First-principles data

- Cu2SeBr2 (Pmmm): DFT (LDA) volume 25.1 Å³ per atom
- Au6SnGe (Pmm2), -2.4% biaxial strain in the (001) plane: PET-MAD-S 1.6 (machine-learned potential) (remark: doubtful: it relaxed to a cell whose proportions differ from the given one's by over 8%) volume 18.4 Å³ per atom
- GaAlN2 (P3m1), -1.6% biaxial strain in the (0001) plane: GW (G0W0@LDA) computed smallest direct gap 4.236 eV
- ZrS2, sheet: HSEsol computed band gap 1.84 eV
- SnBaGe3O9 (No. 188): WC electron effective mass 0.39 electron masses
- hafnium molybdenum nitride (HfMoN) (No. 6): DFT-r2SCAN density of states within about 0.4 eV of the Fermi level 0.463 states/eV per atom
- titanium oxide (Ti3O) (No. 149), under biaxial strain of +1% in the (0001) plane: DFT-PBEsol strain normal to the (0001) plane -0.559 %
- BAl3As4 (Amm2): HSE03 computed band gap 0.99 eV